DFT results

SnGa4S7 in Pc, #7; r²SCAN; K/G: 1.68; longitudinal wave speed cL: 4.10 km/s; vt: 2.36 km/s; average sound velocity: 2.62 km/s; TD: 273 K; minimum lattice thermal conductivity: 0.60 W/mK